## a-InGaZnO4, Zn atom (with a share of the trapped electrons; neighbours O at 1.94, 2.03 and 2.13 Å; nearest metal Zn at 2.48 Å; 6.02 Å from the defect) at interstitial H (charge -1; as a hydroxyl; nearest metals Zn at 2.3 Å, In at 2.4 Å, Zn at 2.4 Å, Zn at 2.5 Å and Zn at 2.8 Å)
r2SCAN ΔSCF results
remark: not checked against measurements; a learned potential made the glass; it may ionize in a larger cell; metals trap two of the electrons, and in HSE06 such forms are almost never as stable as charge +1; includes a lasting rearrangement of the glass; without the cell's charged background, about 0.2 eV higher per unit of positive charge
Zn 2p core-level binding energy shift relative to the Zn average in the defect-free film: -0.87 eV